AlSb (aluminum antimonide) (space group F-43m, no. 216), interstitial Cu atom at an intrinsic stacking fault (ISF) on (111), charge +1, relative to its lowest site in the bulk on the polar fault's lower-energy side / HSE06 on r²SCAN geometries (VASP) (remark: not checked against measurements; uncertain by about 0.005 eV from the potential step across the fault) / site energy (0.0 Å from the fault's middle, beside 3 Al and 3 Sb) -0.053 eV
CdSe (cadmium selenide) (space group P63mc, no. 186), In substituting for Cd at the I2 intrinsic stacking fault on (0001), charge +1, relative to its site in the bulk on the polar fault's lower-energy side / HSE06 on r²SCAN geometries (VASP) (remark: not checked against measurements; uncertain by about 0.01 eV from the potential step across the fault) / site energy (0.4 Å from the fault's middle towards the cation face, in cubic stacking) 0.026 eV / site energy (3.1 Å from the fault's middle towards the anion face, in cubic stacking) -0.001 eV